Calculated properties

* amorphous indium gallium zinc oxide with an atomic ratio of In:Ga:Zn = 2:1:2, metal with a share of the trapped electrons at an O vacancy (charge 0): LAK ΔSCF on r2SCAN geometries (remark: not checked against measurements; a learned potential made the glass; some sites may ionize in a larger cell; some sites include a lasting rearrangement of the glass) core-level Ga 2p binding-energy shift (relative to its element's mean in the defect-free film, mean over 16 sites where that is Ga) -0.32 eV, core-level Ga 2p binding-energy shift (relative to its element's mean in the defect-free film, lowest of 16 sites where that is Ga) -0.96 eV, core-level Ga 2p binding-energy shift (relative to its element's mean in the defect-free film, highest of 16 sites where that is Ga) 0.13 eV, scatter (1σ) of the core-level Ga 2p binding-energy shift (over 16 sites where that is Ga) 0.29 eV, core-level Ga 2p binding-energy shift (relative to its element's mean in the defect-free film, mean over the 13 sites where it's bonded to 3 O) -0.36 eV
* amorphous Ga-Zn oxide (Ga:Zn = 1:1), Ga atom (neighbours O at 1.79, 1.84, 1.85 and 1.90 Å; nearest metal Ga at 3.08 Å; 2.46 Å from the defect) at interstitial H (charge +1; as a hydroxyl; nearest metals Ga at 2.4 Å, Ga at 2.5 Å, Zn at 2.8 Å, Zn at 2.8 Å and Ga at 3.0 Å): r2SCAN ΔSCF (remark: not checked against measurements; a learned potential made the glass; without the cell's charged background, about 0.2 eV higher per unit of positive charge) core-level Ga 2p binding-energy shift (relative to its element's mean in the defect-free film) 0.26 eV
* amorphous indium gallium zinc oxide with an atomic ratio of In:Ga:Zn = 1:1:2, Ga atom (with a share of the trapped electrons; neighbours O at 1.87, 1.89 and 1.94 Å; nearest metal Zn at 2.34 Å; 2.52 Å from the defect) at interstitial H (charge -1; as a hydroxyl; nearest metals Ga at 2.3 Å, Zn at 2.5 Å, Ga at 2.5 Å, Ga at 2.8 Å and Zn at 3.0 Å): r2SCAN ΔSCF (remark: not checked against measurements; a learned potential made the glass; metals trap two of the electrons, and in HSE06 such forms are almost never as stable as charge +1; includes a lasting rearrangement of the glass; without the cell's charged background, about 0.2 eV higher per unit of positive charge) core-level Ga 2p binding-energy shift (relative to its element's mean in the defect-free film) -0.74 eV
* SiO2 on polar GaN surfaces, Ga atom (bonded to 1 F at 1.76 Å and 3 N at 1.91 to 1.94 Å; bonded to the added F; 0.9 Å into the GaN from the interface at the Ga face (0001) of GaN) at a Ga dangling bond (backed by three N) with added F (charge 0; at the interface at the Ga face (0001) of GaN) in a stack: HSE06 ΔSCF (remark: atoms' shifts narrowly missed their lab check; one small model of the interface) core-level Ga 2p binding-energy shift (relative to the mean line inside the GaN without the defect) -0.26 eV
* Al2O3-on-Al0.25Ga0.75N heterostructure with (0001) substrate orientation, Ga atom (bonded to 4 N at 1.86 to 2.00 Å; 1.9 Å from the defect's centre; 1.6 Å into the Al0.25Ga0.75N from the interface at the N face (000-1) of Al0.25Ga0.75N) at an N dangling bond (backed by three Ga) (charge -1; 1.0 Å into the Al0.25Ga0.75N from the interface at the N face (000-1) of Al0.25Ga0.75N) in a stack: r2SCAN ΔSCF on HSE06 geometries (remark: atoms' shifts narrowly missed their lab check; one small model of the interface; the glass has partly ordered) core-level Ga 2p binding-energy shift (relative to the same atom without the defect) -0.93 eV
* amorphous Ga2O3, Ga atom (neighbours O at 1.90, 1.90, 1.93, 2.01 and 2.03 Å; nearest metal Ga at 2.86 Å; 3.57 Å from the defect) at an O vacancy (charge +2; the missing O was bonded to 3 Ga; nearest metals Ga at 1.4 Å, Ga at 2.0 Å, Ga at 2.3 Å, Ga at 2.7 Å and Ga at 3.3 Å): LAK ΔSCF on r2SCAN geometries (remark: not checked against measurements; a learned potential made the glass; without the cell's charged background, about 0.2 eV higher per unit of positive charge) core-level Ga 2p binding-energy shift (relative to its element's mean in the defect-free film) -0.03 eV
* amorphous indium gallium zinc oxide with an atomic ratio of In:Ga:Zn = 2:1:3, Ga atom (neighbours O at 1.81, 1.88, 2.14 and 2.14 Å; H at 1.65 Å; nearest metal Zn at 2.94 Å; 1.65 Å from the defect) at an O vacancy holding one H (charge +1; as H on metal; the missing O was bonded to 2 In, 1 Ga and 1 Zn; nearest metals Ga at 1.7 Å, In at 2.2 Å, In at 2.5 Å, Zn at 2.5 Å and Ga at 3.2 Å): r2SCAN ΔSCF (remark: not checked against measurements; a learned potential made the glass; without the cell's charged background, about 0.2 eV higher per unit of positive charge) core-level Ga 2p binding-energy shift (relative to its element's mean in the defect-free film) 0.20 eV
* amorphous indium gallium zinc oxide with an atomic ratio of In:Ga:Zn = 1:2:1, Ga atom (with a share of the trapped electrons; neighbours O at 1.84, 1.91 and 2.02 Å; nearest metal Ga at 2.43 Å; 2.09 Å from the defect) at an O vacancy holding one H (charge -1; as H on metal; the missing O was bonded to 2 Ga and 1 Zn; nearest metals Ga at 1.4 Å, Ga at 2.1 Å, Zn at 2.6 Å, Ga at 2.9 Å and Ga at 3.1 Å): HSE06 ΔSCF on r2SCAN geometries (remark: not checked against measurements; a learned potential made the glass; it may ionize in a larger cell; metals trap two of the electrons, and in HSE06 such forms are almost never as stable as charge +1; without the cell's charged background, about 0.2 eV higher per unit of positive charge) core-level Ga 2p binding-energy shift (relative to its element's mean in the defect-free film) -0.73 eV